Q: What does r²SCAN+rVV10 give for hafnium-doped wurtzite AlN (6.25% of the cation sites) with 2.08% compensating cation vacancies ((0001) layer biaxially strained by +3%, one Al44Hf3N48 quasirandom cell, no configurational averaging)?
A: The average Born dynamical charge of Al transverse to the c axis is 2.57 e, the average Born effective charge of Al, ∥ c is 2.76 e, the average Born dynamical charge of Hf transverse to the c axis is 3.43 e, the average Born effective charge of Hf, ∥ c is 4.16 e, the average Born dynamical charge of N transverse to the c axis is -2.57 e and the average Born effective charge of N, ∥ c is -2.79 e.

Task: estimate the r²SCAN+rVV10 result for wurtzite AlN doped with 16.7% B on the cation sites ((0001) layer biaxially strained by +3%, one Al40B8N48 quasirandom cell, no configurational averaging).
Answer: average Born dynamical charge of Al transverse to the c axis 2.56 e, average Born effective charge of Al, ∥ c 2.78 e, average Born dynamical charge of B transverse to the c axis 2.43 e, average Born effective charge of B, ∥ c 2.35 e, average Born dynamical charge of N transverse to the c axis -2.54 e and average Born effective charge of N, ∥ c -2.71 e

Task: estimate the r²SCAN+rVV10 result for wurtzite Al0.67Sc0.33N with substitutional Mg on 18.8% of cations, charge-compensated by N vacancies on 6.25% of the N sublattice (zero pressure, one Al23Sc16Mg9N45 SQS).
Answer: average Born dynamical charge of Al transverse to the c axis 2.54 e, average Born effective charge of Al, ∥ c 2.64 e, average Born dynamical charge of Sc transverse to the c axis 2.95 e, average Born effective charge of Sc, ∥ c 3.13 e, average Born dynamical charge of Mg transverse to the c axis 1.81 e and average Born effective charge of Mg, ∥ c 2.07 e

Q: What does r²SCAN+rVV10 give for wurtzite AlN doped with 16.7% Cr on the cation sites (zero pressure, one Al40Cr8N48 SQS) (remark: the gap is narrow, which makes responses unsure)?
A: The average Born dynamical charge of Al transverse to the c axis is 2.68 e, the average Born effective charge of Al, ∥ c is 2.75 e, the average Born dynamical charge of Cr transverse to the c axis is 2.06 e, the average Born effective charge of Cr, ∥ c is 1.94 e, the average Born dynamical charge of N transverse to the c axis is -2.58 e and the average Born effective charge of N, ∥ c is -2.62 e.

Q: What does r²SCAN+rVV10 give for Zn-Si co-doped wurtzite AlN with 16.7% Zn and 16.7% Si on the cation sites ((0001) layer biaxially strained by -3%, one Al32Zn8Si8N48 quasirandom cell, no configurational averaging)?
A: The average Born dynamical charge of Al transverse to the c axis is 2.58 e, the average Born effective charge of Al, ∥ c is 2.71 e, the average Born dynamical charge of Zn transverse to the c axis is 1.69 e, the average Born effective charge of Zn, ∥ c is 1.89 e, the average Born dynamical charge of Si transverse to the c axis is 3.12 e and the average Born effective charge of Si, ∥ c is 3.24 e.

Q: What does r²SCAN+rVV10 give for wurtzite Al0.83Sc0.17N with La on 4.17% of the cation sites (stress-free, one quasi-random Al38Sc8La2N48 cell)?
A: The average Born dynamical charge of Al transverse to the c axis is 2.60 e, the average Born effective charge of Al, ∥ c is 2.71 e, the average Born dynamical charge of La transverse to the c axis is 3.76 e, the average Born effective charge of La, ∥ c is 3.92 e, the average Born dynamical charge of Sc transverse to the c axis is 3.06 e and the average Born effective charge of Sc, ∥ c is 3.22 e.

Task: estimate the r²SCAN+rVV10 result for wurtzite AlN doped with 16.7% Sc on the cation sites ((0001) layer biaxially strained by +1%, one Al40Sc8N48 quasirandom cell, no configurational averaging).
Answer: average Born dynamical charge of Al transverse to the c axis 2.58 e, average Born effective charge of Al, ∥ c 2.74 e, average Born dynamical charge of Sc transverse to the c axis 2.95 e, average Born effective charge of Sc, ∥ c 3.26 e, average Born dynamical charge of N transverse to the c axis -2.64 e and average Born effective charge of N, ∥ c -2.82 e

Task: estimate the r²SCAN+rVV10 result for germanium-doped wurtzite AlN (18.8% of the cation sites) with 6.25% compensating cation vacancies (zero pressure, one Al36Ge9N48 SQS).
Answer: average Born dynamical charge of Al transverse to the c axis 2.57 e, average Born effective charge of Al, ∥ c 2.73 e, average Born dynamical charge of Ge transverse to the c axis 3.05 e, average Born effective charge of Ge, ∥ c 3.19 e, average Born dynamical charge of N transverse to the c axis -2.50 e and average Born effective charge of N, ∥ c -2.64 e

Q: What does r²SCAN+rVV10 give for Zn-Si co-doped wurtzite AlN with 25% Zn and 25% Si on the cation sites (zero pressure, one Al24Zn12Si12N48 SQS)?
A: The average Born dynamical charge of Al transverse to the c axis is 2.63 e, the average Born effective charge of Al, ∥ c is 2.76 e, the average Born dynamical charge of Zn transverse to the c axis is 1.81 e, the average Born effective charge of Zn, ∥ c is 1.96 e, the average Born dynamical charge of Si transverse to the c axis is 3.14 e and the average Born effective charge of Si, ∥ c is 3.21 e.

Q: What does r²SCAN+rVV10 give for wurtzite AlN doped with 16.7% Gd on the cation sites ((0001) layer biaxially strained by +3%, one Al40Gd8N48 quasirandom cell, no configurational averaging)?
A: The average Born dynamical charge of Al transverse to the c axis is 2.60 e, the average Born effective charge of Al, ∥ c is 2.75 e, the average Born dynamical charge of Gd transverse to the c axis is 3.15 e, the average Born effective charge of Gd, ∥ c is 3.54 e, the average Born dynamical charge of N transverse to the c axis is -2.70 e and the average Born effective charge of N, ∥ c is -2.88 e.

Task: estimate the r²SCAN+rVV10 result for wurtzite Al0.75Sc0.25N doped with 16.7% Ga on the cation sites ((0001) layer biaxially strained by 0%, one Al28Sc12Ga8N48 quasirandom cell, no configurational averaging).
Answer: average Born dynamical charge of Al transverse to the c axis 2.61 e, average Born effective charge of Al, ∥ c 2.72 e, average Born dynamical charge of Ga transverse to the c axis 2.65 e, average Born effective charge of Ga, ∥ c 2.78 e, average Born dynamical charge of Sc transverse to the c axis 3.00 e and average Born effective charge of Sc, ∥ c 3.26 e

Q: What does r²SCAN+rVV10 give for Zn-Mo co-doped wurtzite AlN with 12.5% Zn and 4.17% Mo on the cation sites (zero pressure, one Al40Zn6Mo2N48 SQS) (remark: the gap is narrow, which makes responses unsure)?
A: The average Born dynamical charge of Al transverse to the c axis is 2.61 e, the average Born effective charge of Al, ∥ c is 2.76 e, the average Born dynamical charge of Zn transverse to the c axis is 1.82 e, the average Born effective charge of Zn, ∥ c is 2.01 e, the average Born dynamical charge of Mo transverse to the c axis is 3.29 e and the average Born effective charge of Mo, ∥ c is 4.36 e.

Q: What does r²SCAN+rVV10 give for Al,Nb-codoped polar orthorhombic HfO2 (Pca2₁) with 6.25% Al and 6.25% Nb on the cation sites ((001) layer biaxially strained by -2%, one Hf28Al2Nb2O64 quasirandom cell, no configurational averaging)?
A: The mean BEC of Al is 3.42 e, the mean BEC of Hf is 5.21 e, the mean BEC of Nb is 6.08 e and the mean BEC of O is -2.58 e.

Q: What does r²SCAN+rVV10 give for Al-doped polar orthorhombic (Pca2_1) HfO2 with Al on 6.25% of cation sites, compensating vacancies on 1.56% and uncompensated vacancies on 1.56% of the O sites (zero pressure, one Hf30Al2O62 SQS)?
A: The mean BEC of Al is 3.36 e, the mean BEC of Hf is 5.10 e and the mean BEC of O is -2.58 e.

Task: estimate the r²SCAN+rVV10 result for Ca-Ta co-doped wurtzite AlN with 16.7% Ca and 8.33% Ta on the cation sites (zero pressure, one Al36Ca8Ta4N48 SQS).
Answer: average Born dynamical charge of Al transverse to the c axis 2.62 e, average Born effective charge of Al, ∥ c 2.73 e, average Born dynamical charge of Ca transverse to the c axis 2.17 e, average Born effective charge of Ca, ∥ c 2.22 e, average Born dynamical charge of Ta transverse to the c axis 3.67 e and average Born effective charge of Ta, ∥ c 4.13 e

Task: estimate the r²SCAN+rVV10 result for wurtzite AlN with Y on 8.33% of the cation sites (stress-free, one quasi-random Al44Y4N48 cell).
Answer: average Born dynamical charge of Al transverse to the c axis 2.55 e, average Born effective charge of Al, ∥ c 2.70 e, average Born dynamical charge of Y transverse to the c axis 3.20 e, average Born effective charge of Y, ∥ c 3.35 e, average Born dynamical charge of N transverse to the c axis -2.61 e and average Born effective charge of N, ∥ c -2.76 e